Computed values

Within ωB97X-D3(BJ), the gas-phase oxygen transfer Ir(C2H4)(acac) + N2O → IrO(C2H4)(acac) + N2 (acac: acetylacetonate) is found to have a reaction entropy at 298 K and 1 bar of 0.1 J/(mol K) and a zero-point contribution to the reaction enthalpy of -5.8 kJ/mol.
the ligand-exchange pathway from ScH2Br + BH3 to ScH3 + BH2Br in the gas phase was studied in ωB97X-D3(BJ), where its reaction entropy at 298 K and 1 bar equals -0.8 J/(mol K) and its zero-point contribution to the reaction enthalpy equals -5.5 kJ/mol.
the gas-phase protolysis Co(acac)2 + (CH3)3CNH2 → Co((CH3)3CNH)(acac) + Hacac (Hacac: acetylacetone (enol), acac: acetylacetonate) was studied in ωB97X-D3(BJ), where its reaction entropy at 298 K and 1 bar equals 28.6 J/(mol K) and its zero-point contribution to the reaction enthalpy equals -3.7 kJ/mol.
the gas-phase protolysis RhCl(CO)2 + HBr → RhBr(CO)2 + HCl was studied in ωB97X-D3(BJ), where its reaction entropy at 298 K and 1 bar equals -2.1 J/(mol K) and its zero-point contribution to the reaction enthalpy equals 0.8 kJ/mol.
Within ωB97X-D3(BJ), the gas-phase reaction Al(CH3CH(CH3)O)(CH3)2 + Si(OH)2(OSiH3)2 → Al(OSi(OH)(OSiH3)2)(CH3)2 + CH3CH(CH3)OH (second reactant: a molecular model of a geminal silanol; surface modeled: silica) (remark: the pair has a much lower bound form, so the molecule may stay on the site instead; the new group bends back onto the metal, which a surface may not allow) is found to have a reaction entropy at 298 K and 1 bar of -33.0 J/(mol K) and a zero-point contribution to the reaction enthalpy of 3.9 kJ/mol.
Within ωB97X-D3(BJ), the gas-phase reaction CoCp2 + C6H5OH → Co(OC6H5)Cp + CpH (second reactant: a molecular model of a phenolic hydroxyl; surface modeled: an oxidised carbon mask, or a resist) (remark: a ground state's spin is unsure) is found to have a reaction entropy at 298 K and 1 bar of 28.9 J/(mol K) and a zero-point contribution to the reaction enthalpy of -2.8 kJ/mol.
Within ωB97X-D3(BJ), the protolytic elimination of HBr from TaBr5 + CH3OH to form Ta(CH3O)Br4 in the gas phase is found to have a reaction entropy at 298 K and 1 bar of 0.1 J/(mol K).
the ligand-exchange pathway from WH2(O)F2 + AlH3 to WH3(O)F + AlH2F in the gas phase was studied in ωB97X-D3(BJ), where its reaction entropy at 298 K and 1 bar equals 13.0 J/(mol K) and its zero-point contribution to the reaction enthalpy equals 5.4 kJ/mol.
the gas-phase reaction HfCl4 + Si(NH2)(OSiH3)3 → Hf(NH2)Cl3 + SiCl(OSiH3)3 (second reactant: a molecular model of an amino group on oxide; surface modeled: silicon oxynitride) was studied in ωB97X-D3(BJ) (remark: the pair has a much lower bound form, so the molecule may stay on the site instead), where its reaction entropy at 298 K and 1 bar equals 38.8 J/(mol K).
Within ωB97X-D3(BJ), the ligand-exchange pathway from BH(CH3)2 + SiH4 to BH2CH3 + SiH3CH3 in the gas phase is found to have a reaction entropy at 298 K and 1 bar of 8.9 J/(mol K) and a zero-point contribution to the reaction enthalpy of 2.6 kJ/mol.
the gas-phase reaction [Al(SiH3)3]2 → 2 Al(SiH3)3 was studied in PBE0-D3(BJ) (remark: not checked against measurements), where its reaction entropy at 298 K and 1 bar equals 203 J/(mol K).
Within ωB97X-D3(BJ), the gas-phase insertion Ti(N(CH3)2)2Cl2 + SiCl2 → Ti(N(CH3)2)2(SiCl3)Cl is found to have a reaction entropy at 298 K and 1 bar of -185.4 J/(mol K) and a zero-point contribution to the reaction enthalpy of 6.7 kJ/mol.
the protolytic elimination of HCl from SnH3Cl + H2 to form SnH4 in the gas phase was studied in ωB97X-D3(BJ), where its reaction entropy at 298 K and 1 bar equals 8.9 J/(mol K) and its zero-point contribution to the reaction enthalpy equals 3.7 kJ/mol.
Within ωB97X-D3(BJ), Rh(C2H4)2(acac) + HI → RhH(C2H4)2(acac)I (gas phase, oxidative addition) (acac: acetylacetonate) (remark: a species has a lower, rearranged form) is found to have a reaction entropy at 298 K and 1 bar of -132.8 J/(mol K) and a zero-point contribution to the reaction enthalpy of 11.1 kJ/mol.
Within ωB97X-D3(BJ), the gas-phase ligand exchange Sc(acac)3 + BH3 → ScH(acac)2 + BH2OC(CH3)(CHC(CH3)(O)) (acac: acetylacetonate) is found to have a reaction entropy at 298 K and 1 bar of 25.6 J/(mol K) and a zero-point contribution to the reaction enthalpy of 9.7 kJ/mol.
the gas-phase ligand exchange PtH(CH3)(cod) + BH3 → PtH2(cod) + BH2CH3 (cod: 1,5-cyclooctadiene) was studied in ωB97X-D3(BJ), where its reaction entropy at 298 K and 1 bar equals 19.0 J/(mol K) and its zero-point contribution to the reaction enthalpy equals 2.1 kJ/mol.